DFT results

| crystal | space group | system | theory | remark | energy of substitution [eV] |
|---|---|---|---|---|---|
| Hf5AlSn2 | C2/c | Ti atom occupying a Hf lattice site (15-fold site), 1 of 20 replaced | HSE | - | 0.3 |
| HfSnTe4 | P3m1 | In atom occupying a Sn lattice site, 1 of 4 replaced | PET-MAD-S 1.6 (machine-learned potential) | doubtful: it includes the strain energy of another functional's geometry | -0.1 |
| gamma-Nb4N3 | I4/mmm | Au substituting for Nb (5-fold site), 1 in 20 | PET-OMat-S (machine-learned potential) | - | 2.9 |
| YSc7N8 | Pmmm | Ti atom occupying a Sc lattice site (site 3 of 4), 1 of 14 replaced | vdW-DF3-opt2 | doubtful: it includes the strain energy of another functional's geometry | 0.4 |
| SrZn3Ga | I4mm | Ge atom occupying a Ga lattice site, 1 of 5 replaced | r2SCAN+D3(BJ) | - | -0.3 |
| Ca6SeTe5 | C2/m | I atom occupying a Te lattice site (site 1 of 3), 1 of 20 replaced | PET-OMat-S (machine-learned potential) | - | 0.3 |
| Ga4AlN3P2 | C2 | Zn atom occupying a Ga lattice site (4-fold site), 1 of 12 replaced | HSE | - | 1.6 |
| CuPSe | Pnma | Ni atom occupying a Cu lattice site, 1 of 8 replaced | DFT-LDA | doubtful: it includes the strain energy of another functional's geometry | 0.1 |
| La2Pt4CuSi3 | C222 | As atom occupying a Si lattice site (5-fold site), 1 of 9 replaced | rev-vdW-DF2 | doubtful: it includes the strain energy of another functional's geometry | 0.5 |
| CoNi5 | Cmmm | Pd atom occupying a Ni lattice site (site 2 of 3), 1 of 30 replaced | PET-OMat-S (machine-learned potential) | - | 0.2 |
| Y5Ge6 | Cmmm | Sb atom occupying a Ge lattice site (9-fold site), 1 of 18 replaced | MACE-MPA-0 (machine-learned potential) | - | 0.2 |
| fluorite-type PtAl2 | Fm-3m | Au atom occupying an Al lattice site, 1 of 16 replaced | MACE-MPA-0 (machine-learned potential) | - | 1.4 |
| Rh3S8 | R-3 | Br atom occupying a S lattice site (4-fold site), 1 of 24 replaced | r²SCAN | - | 1.1 |
| alpha-AgGaO2 | R-3m | H substituting for O, 1 in 14 | r²SCAN | - | 4.3 |
| VOF2 | Pnn2 | Mn atom occupying a vanadium lattice site, 1 of 8 replaced | GGA-PBEsol | - | 2.5 |
| Pd2Se3 | R-3c | S atom occupying a Se lattice site, 1 of 24 replaced | r2SCAN+SOC | doubtful: it includes the strain energy of another functional's geometry | 0.1 |